Computed values

[WC] MoTiGe₄ (P4/mmm): volume = 15.3 Å³ per atom